At the SevenNet-l3i5 (machine-learned potential) level, Au$_2$CoSn [P4mm, No. 99] shows a volume of 17.2 Å³ per atom.
According to DFT-r2SCAN, a Cd substitutional on In (4-fold site) in In$_2$GaAlO$_6$ [Cm, No. 8] (site fraction 1/6) has a calculated widest gap near the Fermi level of 2.194 eV and a calculated gap between filled and empty levels of 0.000 eV.